[LDA] wurtzite AlN alloyed with Zn and Ti at 16.7% and 16.7% of the cation sites, respectively, (0001) film, +2% epitaxial strain, one Al₃₂Zn₈Ti₈N₄₈ SQS supercell (remark: not checked against measurements): clamped static relative permittivity perpendicular to the c axis = 10.73, static dielectric tensor component ε33 at fixed strain = 14.35
[LDA] wurtzite Al₀.₆₇Sc₀.₃₃N alloyed with Mg and Si at 4.17% and 4.17% of the cation sites, respectively, σ = 0, single SQS configuration, Al₂₈Sc₁₆Si₂Mg₂N₄₈: clamped static relative permittivity perpendicular to the c axis = 9.86, static dielectric tensor component ε33 at fixed strain = 13.71
[LDA] cation-deficient wurtzite Al₀.₆₇Sc₀.₃₃N with 2.08% of cation sites vacant to compensate O on 6.25% of anion sites, σ = 0, single SQS configuration, Al₃₁Sc₁₆N₄₅O₃: clamped static relative permittivity perpendicular to the c axis = 9.59, static dielectric tensor component ε33 at fixed strain = 13.41
[LDA] wurtzite Al₀.₈₃Sc₀.₁₇N with 4.17% La on the cation sublattice, σ = 0, single SQS configuration, Al₃₈Sc₈La₂N₄₈: clamped static relative permittivity perpendicular to the c axis = 9.89, static dielectric tensor component ε33 at fixed strain = 12.29